Computed values

HgSbP (P3m1)
functional: PBEsol
remark: without LO-TO splitting
top zone-centre optical mode: 256 cm^-1

Ag2CdSnSSe3 (Cm), iron on the tin site, 1 out of 4
functional: HSEsol
computed widest band gap in the vicinity of the Fermi level: 0.654 eV
computed E_LUMO − E_HOMO: 0.000 eV
total magnetic moment per cell: 4 μB
largest atomic spin magnetic moment: 3.778 μB

WMo3S2Te6 (Cm), neutral molybdenum on the tellurium site (site 2 of 6), supercell of 24 atoms
functional: r2SCAN+rVV10
average nearest-neighbor outward relaxation at the defect site: -0.206 Å
maximum host-atom displacement: 0.290 Å

RuIr3 (I4/mmm), iron on the iridium site (site 2 of 2), 1 out of 24
functional: SevenNet-l3i5 (machine-learned potential)
energy of substitution: 0.16 eV